Computed values

monoclinic Cd2 Pb4 S3 Se1 Te2 [Cm]
functional: r2SCAN
formation energy: -0.59 eV per atom

rhombohedral Cs2 K2 P2 Zn1 [R-3m]
functional: rSCAN
remark: doubtful: it includes the strain energy of another functional's geometry
formation energy: -0.45 eV per atom

cubic Pb1 Pd1 Ti6 [Pm-3]
functional: PET-OMAD-S (machine-learned potential)
formation energy: -0.23 eV per atom

tetragonal Ge1 P2 Sr1 [I-42d]
functional: HSE06
formation energy: -0.62 eV per atom

tetragonal Ag1 Cu1 Ti4 Zr6 [I4/mmm]
functional: SOGGA
formation energy: -0.01 eV per atom

trigonal lithium hexafluorosilicate [P-31m]
functional: r2SCAN
formation energy: -3.38 eV per atom
expt.: Li2SiF6 (P321): formation enthalpy = -3.317 eV/atom (298.15 K)

monoclinic C1 N2 Nb2 Ta1 [Cm]
functional: r2SCAN
formation energy: -1.01 eV per atom

Ca3Ag2Cu [Cmmm]
functional: BEEF-vdW
formation energy: -0.25 eV per atom

orthorhombic Nb1 Pd2 [Immm]
functional: LDA
formation energy: -0.48 eV per atom

trigonal strontium phosphide [P-3m1]
functional: r²SCAN+D4
remark: doubtful: it includes the strain energy of another functional's geometry
formation energy: -1.23 eV per atom
expt.: Sr3P2 (phase not stated): formation enthalpy = -152 kcal/mol (298 K)

TiCo4Pt [F-43m]
functional: SevenNet-l3i5 (machine-learned potential)
formation energy: -0.30 eV per atom

monoclinic Ba1 Mg2 Sb4 Sr3 [Cm]
functional: vdW-DF
formation energy: -1.06 eV per atom

Mg2La2Li2Si3Ge [C2]
functional: vdW-DF2
formation energy: -0.47 eV per atom

tetragonal Cu2 Mn1 Ni1 [I4/mmm]
functional: HSE06
formation energy: -0.11 eV per atom

Si4CGe3 [P-4m2]
functional: AM05
formation energy: 0.26 eV per atom

trigonal Mo1 S6 Ta1 Ti1 [P3m1]
functional: mBEEF
remark: doubtful: it includes the strain energy of another functional's geometry
formation energy: -1.00 eV per atom

ScZrAl [P4/nmm]
functional: HSE06
formation energy: -0.34 eV per atom

monoclinic Al2 As2 In1 N1 [Cm]
functional: PBEsol
formation energy: -0.38 eV per atom

trigonal Al3 Pt1 Ti2 [P3m1]
functional: r²SCAN+SOC
formation energy: -0.34 eV per atom

tetragonal Cd1 Ge2 Mg1 P4 [I-4]
functional: PET-OMat-S+D3(BJ) (machine-learned potential)
formation energy: -0.19 eV per atom

monoclinic Ca3 Cd2 P4 [C2/m]
functional: PBEsol
formation energy: -0.80 eV per atom

rhombohedral Sb1 Sc2 Se1 [R-3m]
functional: SOGGA
formation energy: -1.31 eV per atom

cubic Fe1 In1 Mn2 [F-43m]
functional: r2SCAN
remark: not the ground state; doubtful
formation energy: 0.16 eV per atom

CdHfZn4 [P6/mmm]
functional: r2SCAN
formation energy: -0.17 eV per atom